Simulation summary

* otherwise H-covered Si(001)-2×1 with rebonded SB steps, reaction GeCl2(g) → GeCl2* (addition to dangling bonds; the Ge atom bridges the two sites) at the two atoms of the upper terrace's last dimer (bare Si and bare Si), 4.73 nm² cell: transition-state theory on HSE06-D3(BJ)//r2SCAN+rVV10 (remark: r2SCAN+rVV10 missed its lab check on barriers; a lower path may exist) log10(k/s⁻¹) from the adsorbed state at 400 °C 9.9, log10(k/s⁻¹) from the adsorbed state at 600 °C 10.5, log10(k/s⁻¹) from the adsorbed state at 800 °C 10.9, log10(k/s⁻¹) from the adsorbed state at 1000 °C 11.1